PdNi2B [Cmcm] by r²SCAN-L -> DOS near EF (about ±0.2 eV) 0.623 states/eV per atom
C40 TiSi2 by HISS -> DOS near EF (about ±0.2 eV) 0.284 states/eV per atom
Ti4PAsSb2 [P2/m] by r²SCAN-L -> DOS near EF (about ±0.2 eV) 0.689 states/eV per atom
Y8Pd [P-62m] by HSE06 -> DOS near EF (about ±0.2 eV) 0.908 states/eV per atom
In2B2As3Bi [Fmm2] by HSE06 -> DOS near EF (about ±0.2 eV) 0.331 states/eV per atom
Hf2CS MAX phase by LDA -> DOS near EF (about ±0.2 eV) 0.178 states/eV per atom
In3B2P5 [P4/mmm] by PBEsol -> DOS near EF (about ±0.2 eV) 0.343 states/eV per atom
Pt [R-3m], -1% biaxial strain in the (0001) plane by TM -> DOS near EF (about ±0.2 eV) 1.651 states/eV per atom, mean Fermi speed 3.921 10⁵ m/s, E_strain 3.881 meV per atom, average in-plane normal stress (+ tensile, − compressive) -4.823 GPa
V3Si4Ge2 [C2] by HSE06 -> DOS near EF (about ±0.2 eV) 0.337 states/eV per atom
TiRu2Ni [P4/mmm] by HSE06 -> DOS near EF (about ±0.2 eV) 0.678 states/eV per atom, mean Fermi speed 5.896 10⁵ m/s
PbCdS2 [P4/mmm] by HSE06 -> DOS near EF (about ±0.2 eV) 0.063 states/eV per atom
rutile MoO2 [P42/mnm], -0.75% biaxial strain in the (110) plane by r2SCAN -> DOS near EF (about ±0.2 eV) 0.208 states/eV per atom, DOS spin polarization near EF 100 %, maximum local spin moment 1.376 Bohr magnetons, E_strain 2.586 meV per atom, average in-plane normal stress (+ tensile, − compressive) -4.902 GPa
Mg3Pd4Cd2 [P-3m1], on the lattice of Mg3Pd4In2 by LDA -> DOS near EF (about ±0.2 eV) 0.355 states/eV per atom
MnNi3Co2 [Amm2] by v2-sregTM -> DOS near EF (about ±0.2 eV) 0.974 states/eV per atom, DOS spin polarization near EF -29.27 %, maximum local spin moment 2.659 Bohr magnetons
Ca2CrO4 [I4/mmm], +1.5% shear strain between [110] and [001] by PBEsol -> DOS near EF (about ±0.2 eV) 0.324 states/eV per atom, DOS spin polarization near EF 85.37 %, maximum local spin moment 1.617 Bohr magnetons, E_strain 0.697 meV per atom, shearing stress 1.296 GPa
Rh3Pb2S2 [R-3m] by TPSS -> DOS near EF (about ±0.2 eV) 0.542 states/eV per atom
Mo5W4Al [P4/mmm] by PBEsol -> DOS near EF (about ±0.2 eV) 0.683 states/eV per atom, arithmetic mean of the Voigt and Reuss shear moduli 114.6 GPa, VRH Young's modulus 300.2 GPa, c11 460.3 GPa, c12 170.7 GPa, c13 180.5 GPa
LaNiRuAl2 [P4/nmm] by PBEsol -> DOS near EF (about ±0.2 eV) 0.781 states/eV per atom
BaIrRh2In4 [R-3m], +4.5% biaxial strain in the (11-20) plane by HSE06 -> DOS near EF (about ±0.2 eV) 0.435 states/eV per atom, E_strain 32.45 meV per atom, average in-plane normal stress (+ tensile, − compressive) 4.633 GPa
B2 PdAl [Pm-3m], +1% uniaxial strain along [111] by r2SCAN -> DOS near EF (about ±0.2 eV) 0.299 states/eV per atom, mean Fermi speed 10.99 10⁵ m/s, E_strain 1.017 meV per atom, σ (uniaxial, tension positive) 2.300 GPa
TaPt2S4Te2 [C2/m], +1.5% biaxial strain in the (001) plane by r2SCAN -> DOS near EF (about ±0.2 eV) 0.543 states/eV per atom, E_strain 4.171 meV per atom, average in-plane normal stress (+ tensile, − compressive) 1.967 GPa
Mg7Cd [P-6m2] by HSE06 (remark: doubtful) -> DOS near EF (about ±0.2 eV) 0.304 states/eV per atom
Cu4Al [I4/m] by MS-PBEl -> DOS near EF (about ±0.2 eV) 0.288 states/eV per atom
Ga4Fe4N [I4/mmm] by MVS -> DOS near EF (about ±0.2 eV) 0.685 states/eV per atom, DOS spin polarization near EF -70.36 %, maximum local spin moment 2.502 Bohr magnetons